TaMoS3Se (#8), two-dimensional (2D) nanosheet, 1-layer-thick film by rVV10 -> cleavage energy E_cl 0.49 J m-2